DFT results

gaseous AlCl2(OSiH3), name: dichloro(siloxo)aluminium by binary-encounter-Bethe (BEB) theory on Hartree-Fock orbitals with an ωB97M-V threshold (remark: not checked against measurements) => electron-impact total ionization cross section (TICS) at 100 eV 12.9 Å², electron-impact total ionization cross section (TICS) at 200 eV 10.1 Å², electron-impact total ionization cross section (TICS) at 500 eV 5.83 Å², electron-impact total ionization cross section (TICS) at 1000 eV 3.51 Å²
cyclo[CCCH₂CH₂CHCHCH₂CH](ads) + O(ads) → cyclo[CCCH₂CH₂CCHCH₂CH](ads) + OH(ads) on Rh(211) by optB88-vdW//rev-vdW-DF2 (remark: not checked against measurements) => reaction energy with each species adsorbed separately 0.25 eV